crystal  symmetry  method  result
La₂RuAu  No. 38  r2SCAN meta-GGA  volumetric mass density 9.30 g/cm3; energy above the convex hull of competing phases 3 meV per atom; cohesion energy 4.97 eV per atom; DOS at the Fermi level 0.49 per eV per atom
TbCoGa₅  No. 123  anisotropic Eliashberg theory in r2SCAN  anisotropic Eliashberg Tc with the r2SCAN functional (incl. SOC correction, if any) 0.0 K